Calculated properties

r2SCAN+U predicts that SrCaNi(PO4)2 (P-1, No. 2) has a separation of the two highest valence bands in the VBM spin channel of 0.03 eV.

r²SCAN predicts that Li2MnHfS4 (P2/m, No. 10) has a separation of the two highest valence bands in the VBM spin channel of 0.56 eV.

r2SCAN+U predicts that CrSn(SO4)2 (C2/m) has a separation of the two highest valence bands in the VBM spin channel of 1.22 eV.

r²SCAN predicts that Rb3Sr2PuO6 (C2/m) has a separation of the two highest valence bands in the VBM spin channel of 0.00 eV.